{"compound": "gas-phase oxygen transfer NbHCp2 + N2O → NbH(O)Cp2 + N2", "method": "PW6B95-D3(BJ)//ωB97X-D3(BJ)", "remark": "the same calculation in ωB97M-V missed its lab check on activation energies; a far lower saddle may exist", "singlet TS enthalpy relative to isolated reactants (T = 298 K) [kJ mol⁻¹]": -56.6}
{"compound": "am-InGaZnO4", "system": "O atom (bonded to 1 In, 1 Ga and 1 Zn; 3.62 Å from the defect) at an O vacancy with one H 4.0 Å away (charge -1; as H on metal; the missing O was bonded to 1 In, 1 Ga and 1 Zn; the metals nearest to the vacant site are Ga at 1.4 Å, In at 1.7 Å, Zn at 2.2 Å, Zn at 3.3 Å and In at 3.5 Å)", "method": "r2SCAN", "remark": "not checked against measurements; a learned potential made the glass; metals trap two of the electrons, and in HSE06 such forms are almost never as stable as charge +1; without the cell's charged background, about 0.2 eV higher per unit of positive charge; with the core hole its sign may differ", "O 1s XPS binding energy shift (initial-state approximation) referenced to the mean of all O sites in the defect-free film [eV]": -0.61, "O 1s BE shift (initial state only, same atom, defective minus pristine) [eV]": 0.05}
{"compound": "V_S carrying 2 extra F atoms near the amorphous HfO2/single-layer MoS2 interface", "system": "within 1L MoS2, 1.5 Å away from interface no. 1", "method": "HSE06+D3(BJ)", "remark": "one site in one model; a nearby site is lower; a lower state of another sort isn't counted; a broken-symmetry spin state; not checked against measurements", "Eb relative to 2 free F atoms (positive if bound), at fixed charge q = -1 [eV]": 8.48}
{"compound": "substitutional Zn on an Al site near the amorphous Al2O3/amorphous In3GaZn2O8 interface", "system": "0.7 Å into the amorphous Al2O3 from interface 2, at a site bonded to 5 O, Fermi level at the VBM of amorphous In3GaZn2O8, against hcp Zn and fcc Al", "method": "r2SCAN", "remark": "one site in one model; not checked against measurements", "formation energy of the defect with charge q = -1 [eV]": 5.30}
{"compound": "wurtzite zinc oxide", "space_group": "P6_3mc", "system": "substitutional S on the O site, charge +1, spin 1/2, about C1 symmetry, nucleus: Zn with 3 O at 1.93 to 1.94 Å and 1 S at 2.28 Å, 2.28 Å from the atom with the most spin, the lower in isotropic coupling's size of 2 such", "method": "DD-PBE0 on HSE06 geometries", "remark": "this charge is never the stable one; not fully relaxed; probably depends on the cell's size; sensitive to the k-mesh", "eQV_zz/h (⁶⁷Zn) [MHz]": 24.8, "integrated spin magnetization in the atom's Voronoi volume [electrons]": 0.027}
{"compound": "near-interfacial V_O defect with one N atom added, a-HfO2 on a-SiO2", "system": "d_int = 0.8 Å (in a-SiO2, from interface #1)", "method": "HSE06", "remark": "one site in one model", "total spin magnetization in charge state 0 [Bohr magnetons]": 1, "minimum bond length at the N atom (N–Si bond), charge state 0 [angstrom]": 1.736, "IAO partial charge on N (charge state 0) [e]": -0.75, "Hirshfeld spin moment of the N atom carrying the most spin, charge state 0 [Bohr magnetons]": 0.72}
{"compound": "a free-standing (110) film of 8 cation layers cut from tetragonal (P42/nmc) HfO2", "system": "indexed on a 3.6 × 3.6 × 5.2 Å cell, bare", "method": "r2SCAN+rVV10", "remark": "not checked against measurements; it may have no barrier to the lower form; only metastable", "average bond length in cation layer 7 from the surface with the higher vacuum level [angstrom]": 2.116, "average bond length in cation layer 8 from the surface with the higher vacuum level [angstrom]": 2.055}
{"compound": "rearranged form of bare monoclinic ZrO2(001), after adsorbing 0.9 HCl per nm²", "system": "reaction HCl(g) → HCl(surface, split or whole), 1.07 nm² cell", "method": "rev-vdW-DF2//r2SCAN+rVV10", "remark": "not checked against measurements", "mean reaction energy between zero coverage and this coverage [eV]": -2.56}
{"compound": "ZrSiO4 (zirconium silicate)", "space_group": "I4_1/amd", "system": "O vacancy defect adjacent to substitutional Al on the Si site, charge +2, spin 1/2, about C1 symmetry, nucleus: O with 1 Si at 1.62 Å and 2 Zr at 2.18 to 2.28 Å, 2.45 Å from the atom with the most spin", "method": "r2SCAN on HSE06 geometries", "remark": "in a test radical the isotropic part was over 25% off the all-electron value", "isotropic ¹⁷O hyperfine constant A_iso [MHz]": -5.97, "electron–nuclear dipolar coupling constant T for ¹⁷O (A∥ = A_iso + 2T) [MHz]": -3.13}
{"compound": "interstitial H atom near the interface of a SiO2 layer on Si(111)", "system": "0.8 Å on the Si side of interface 1, coordinated by 2 Si at charge +1 and by 1 Si at charge -1", "method": "TASK", "remark": "one site in one model; its depth differs with its charge; the same calculation in HSE06 missed its lab check", "thermodynamic transition level ε(+1/-1) relative to the Si valence band maximum [eV]": 0.79}
{"compound": "monoclinic gallium oxide", "system": "substitutional Zn on the Ga site adjacent to substitutional Zn on the Ga site, charge -1, spin 1/2, on the Ga site with 4 O at a mean 1.84 Å and the Ga site with 4 O at a mean 1.84 Å, about Cs symmetry, nucleus: Ga with 4 O at 1.83 to 1.86 Å, 3.28 Å from the atom with the most spin, mean of 2 alike", "method": "r2SCAN on HSE06 geometries", "remark": "the isotropic part lacks core polarization; in a test radical the isotropic part was over 25% off the all-electron value", "Fermi contact term for ⁶⁹Ga [MHz]": -16.5, "anisotropic part (A∥ − a_iso)/2 of the ⁶⁹Ga hyperfine interaction [MHz]": 0.57}
{"compound": "HfZrO4 (HZO)", "space_group": "Pc", "system": "substitutional Ta on the Hf site adjacent to substitutional Ga on the Hf site, polar orthorhombic phase, Hf and Zr in alternate (001) planes, charge -1, spin 1/2, about C1 symmetry, nucleus: Zr with 7 O at 2.03 to 2.29 Å, 3.44 Å from the atom with the most spin", "method": "r2SCAN on HSE06 geometries", "remark": "hardly checked against measurements for such a metal; the isotropic part lacks core polarization; in a test radical the isotropic part was over 25% off the all-electron value", "⁹¹Zr anisotropic hyperfine coupling constant b (A∥ = a + 2b) [MHz]": -0.66}
{"compound": "α-cristobalite SiO2(101) with 4.9 single silanols per nm²", "system": "reaction O-SiH(NMe2)2* + H2O → O-Si(NMe2)2(OH)* + H2 (co-reactant's ligand exchange; following O-H* + SiH(NMe2)3 → O-SiH(NMe2)2* + HNMe2; the grafted Si is bonded to one O of the surface), 1.63 nm² cell", "method": "HSE06-D3(BJ)//r2SCAN+rVV10", "calculated E_LUMO − E_HOMO of the thin slab before the step (surface states counted) [eV]": 5.27, "E_HOMO − E_vac of the slab before the reaction step [eV]": -6.13, "lowest unoccupied orbital energy of the unreacted slab on the vacuum scale [eV]": -0.86, "calculated transition-state bandgap of the thin slab with surface states included [eV]": 4.76, "calculated E_LUMO − E_HOMO of the thin slab after the step (surface states counted, any volatile product removed) [eV]": 5.20, "vacuum-referenced highest occupied level of the reacted slab once any volatile product has desorbed [eV]": -6.09}
{"compound": "a-Ga-Zn-O (cation ratio Ga:Zn = 2:1)", "system": "O atom (bonded to 1 Ga and 2 Zn; 3.45 Å from the defect) at an O vacancy (charge 0; the missing O was bonded to 2 Ga and 1 Zn; nearest metals Ga at 1.5 Å, Ga at 1.6 Å, Zn at 2.4 Å, Zn at 3.1 Å and Ga at 3.2 Å)", "method": "r2SCAN", "remark": "such values missed their lab check; a learned potential made the glass", "C_Q(¹⁷O) [MHz]": 4.36, "electric-field-gradient (EFG) asymmetry η": 0.25}
{"compound": "individual Zn adatom at the Pd(111) B-step with triangular microfacets", "method": "transition-state theory on PBEsol", "remark": "the same calculation in r2SCAN+rVV10 missed its lab check on barriers; the program warned about an electronic state; the prefactor is assumed, and may be tenfold off", "frequency per pathway of exchange descent at the step edge at 25 °C [s⁻¹]": 5.2e+06, "frequency per pathway of exchange descent at the step edge at 100 °C [s⁻¹]": 7e+07, "frequency per pathway of exchange descent at the step edge at 250 °C [s⁻¹]": 1.4e+09, "frequency per pathway of exchange descent at the step edge at 400 °C [s⁻¹]": 7.1e+09}
{"compound": "Ga3AlP4", "space_group": "P-43m", "system": "substitutional Rh on the Ga site, chemically ordered alloy", "method": "HSE06", "remark": "a charge may not be stable", "upper limit of the stable charge-state range [e]": 2, "lowest stable net charge [e]": -2}